Computed values

Ca4Cu2SO5 [C2/m]; DFT-r2SCAN (remark: doubtful: the cell and its end members may not have kept one structure); ΔE_mix vs. Immm Ca₂CuO₃ and Immm Ca₂CuS₃: 69.66 meV per atom
Ca₄Cu₂O₃S₃ [C2, monoclinic]; MACE-MPA-0 (machine-learned potential) (remark: doubtful: the cell and its end members may not have kept one structure); ΔE_mix vs. Immm Ca₂CuO₃ and Immm Ca₂CuS₃: 72.06 meV per atom